First-principles data

At the the Bethe-Salpeter equation (on r²SCAN's bands) level, NaSi2N3 (#36) (gap: G0W0) shows a BSE-calculated electron–hole binding energy of the lowest-lying spin-singlet exciton of 0.363 eV, an offset above S1 of the lowest singlet exciton that is not optically dark of 0.000 meV and a singlet–triplet exchange splitting of the lowest exciton of 63.7 meV. At the r²SCAN level, a (001)-oriented surface of nickel gallium oxide (Ni2GaO4) (#51) (remark: may be polar) shows a surface formation energy of 1.21 J/m^2. According to r²SCAN, Ga (Cmce) has a heat of formation of 0.00 eV/atom. According to r²SCAN, open-framework silicon (Si24) has a heat of formation of 0.11 eV/atom. According to r²SCAN, intermetallic Rb4Au7Sn2 (#166) has a net magnetic moment μ of 0.00 μ_B/atom. According to HSE, ZnGaAlGeN4 (#7) has a heat of formation of -0.64 eV/atom. According to the Boltzmann equation for a metal (on r²SCAN's electron-phonon coupling, with PBEsol's spin-orbit correction), HfZrC2 (R-3m) (spin-orbit: if heavy) has a phonon-limited electrical resistivity at room temperature of 15.60 μΩ cm, a phonon-limited resistivity at room temperature along the most conductive direction (r2SCAN, with any spin-orbit correction) of 15.58 μΩ cm, a resistivity along the most resistive direction divided by that along the least resistive (r²SCAN, any spin-orbit correction included) of 1.00, an electron mean free path λ at room temperature (r2SCAN, with any SOC correction) of 24.7 nm, a τ_Drude (300 K, r2SCAN, SOC-corrected where applicable) of 29.0 fs and an electrical resistivity of a square nanowire 8 nm wide at room temperature (r2SCAN, with any SOC correction) of 58.9 μΩ cm. At the r²SCAN+rVV10 level, intermetallic Ta5GaSn2 (#140) shows a mean atomic volume of 17.9 Å³/atom.